Simulation summary

## L12 NbRu₃
PBEsol results
magnetic moment per atom: 0.00 μ_B/atom

## monoclinic NiTeO₄ [P2₁/c]
r2SCAN results
magnetic moment per atom: 0.00 μ_B/atom

## CsAs2Te4 [P-1]
r2SCAN+rVV10 results
magnetic moment per atom: 0.00 μ_B/atom

## tetragonal PbSbO₂I [I4mm]
HSE06+D3 results
magnetic moment per atom: 0.00 μ_B/atom

## LuSb3O6 [R-3]
r2SCAN results
magnetic moment per atom: 0.00 μ_B/atom

## rhombohedral NaBiTe₂ [R-3m]
r2SCAN results
magnetic moment per atom: 0.00 μ_B/atom

## Cd2Zn2TeSe3 [C2]
r2SCAN+rVV10 results
magnetic moment per atom: 0.00 μ_B/atom

## hexagonal LaNiSb [P6₃/mmc]
r2SCAN results
magnetic moment per atom: 0.00 μ_B/atom

## monoclinic Cu₂GaAlSe₂S₂ [C2]
HSE06 results
magnetic moment per atom: 0.00 μ_B/atom

## monoclinic Rh₃Te₄ [C2/m]
r2SCAN+rVV10 results
magnetic moment per atom: 0.00 μ_B/atom

## monoclinic Hg₃ZrS₂Cl₆ [P2₁/c]
r2SCAN+rVV10 results
magnetic moment per atom: 0.00 μ_B/atom

## monoclinic Cu₂HgSiSeS₃ [Cm]
r2SCANh results
magnetic moment per atom: 0.00 μ_B/atom